Task: estimate the r2SCAN+rVV10 result for the monoclinic Ag2PbHgSe3S (11-2) surface (space group Cm).
Answer: surface energy σ 0.39 J/m2

Task: estimate the r²SCAN result for the ullmannite-type NiSbSe (100) surface (without spin polarization).
Answer: surface energy σ 0.51 J/m2

Q: What does r²SCAN give for the cubic spinel CdIn2O4 (100) surface?
A: The surface energy σ is 1.17 J/m2.

Task: estimate the r2SCAN+rVV10 result for the orthorhombic La5Sb4I (001) surface (space group Immm).
Answer: surface energy σ 0.79 J/m2

Task: estimate the r2SCAN+rVV10 result for the tetragonal Rb2SbBr5 (100) surface (space group I4mm).
Answer: surface energy σ 0.18 J/m2

Q: What does r²SCAN give for the cubic ZrFe4Al (311) surface (space group F-43m)?
A: The surface energy σ is 2.12 J/m2.

Task: estimate the r²SCAN result for the hexagonal Hf2NiAl3 (11-20) surface (space group P63/mmc).
Answer: surface energy σ 1.94 J/m2

Task: estimate the r2SCAN+rVV10 result for the monoclinic NiCrTe4 (100) surface (space group P2/m).
Answer: surface energy σ 0.27 J/m2

Q: What does r²SCAN give for the orthorhombic Cu9Al27As17PSe18 (111) surface (space group Pmm2) (remark: may be polar)?
A: The surface energy σ is 0.87 J/m2.

Q: What does r²SCAN give for the orthorhombic Ta2Si (130) surface (space group Fddd)?
A: The surface energy σ is 2.79 J/m2.

Task: estimate the r²SCAN result for the tetragonal Ni6SiS2 (001) surface (space group I-4m2) (without spin polarization).
Answer: surface energy σ 0.85 J/m2

Task: estimate the r²SCAN result for the (121) surface of DyRhO3 (space group Pnma).
Answer: surface energy σ 1.83 J/m2

Q: What does r²SCAN give for the (11-22) surface of Zr6N (space group P-3m1)?
A: The surface energy σ is 1.92 J/m2.

Q: What does r2SCAN+rVV10 give for the antiperovskite Yb3SnO (110) surface (space group Pm-3m)?
A: The surface energy σ is 1.46 J/m2.

Task: estimate the r²SCAN result for the monoclinic Ti2FeRu4RhB2 (102) surface (space group P2/m).
Answer: surface energy σ 2.75 J/m2

Q: What does r²SCAN give for the C15 YNi2 (111) surface (without spin polarization)?
A: The surface energy σ is 1.71 J/m2.

Q: What does r2SCAN+rVV10 give for the chalcopyrite CuAlSe2 (101) surface (space group I-42d)?
A: The surface energy σ is 0.62 J/m2.

Q: What does r²SCAN give for the (100) surface of Sc5Si2Te2 (space group Cmce)?
A: The surface energy σ is 0.41 J/m2.

Q: What does r²SCAN give for the orthorhombic Nb36RhSi23 (102) surface (space group Pmm2)?
A: The surface energy σ is 2.43 J/m2.

Q: What does r²SCAN give for the triclinic Cu2ZnSnTe2Se2 (1-11) surface (space group P1) (remark: may be polar)?
A: The surface energy σ is 0.39 J/m2.

Q: What does r²SCAN give for the (11-1) surface of monoclinic BaBiO3 (space group C2/m) (remark: perhaps lowered by a distortion)?
A: The surface energy σ is 0.52 J/m2.

Q: What does r2SCAN+rVV10 give for the (021) surface of SnIr2O6 (space group C2/m)?
A: The surface energy σ is 1.86 J/m2.

Task: estimate the r²SCAN result for the monoclinic Hf2Ti2N3 (31-1) surface (space group C2/m).
Answer: surface energy σ 1.70 J/m2

Q: What does r²SCAN give for the triclinic Be8Cd8Ge16SbP31 (10-2) surface (space group P1) (remark: may be polar)?
A: The surface energy σ is 0.84 J/m2.